DFT results

L12 TiRh3, titanium-site copper (Cu_Ti), 1 of 8 replaced by SOGGA (remark: doubtful: it includes the strain energy of another functional's geometry) → ΔE_sub 3.17 eV
Ge5Si7 [Pm], As substituting for Ge (site 1 of 5), 1 in 10 by LDA → ΔE_sub 0.54 eV
Ge4 Si3 Sn3 [Imm2], tin-site boron (B_Sn) (site 2 of 3), 1 of 9 replaced by r2SCAN → ΔE_sub 0.71 eV
scandium indium aluminum nitride (ScIn2AlN4) [Amm2], scandium-site hafnium (Hf_Sc), 1 of 4 replaced by TPSS (remark: doubtful: it includes the strain energy of another functional's geometry) → ΔE_sub 0.28 eV